Formula  Symmetry  Case  Method  E_vac − EF [eV]
trigonal HgBi2(10-10) surface  P-3m1, trigonal  11.7 Å thick layer  DFT (r2SCAN)  4.3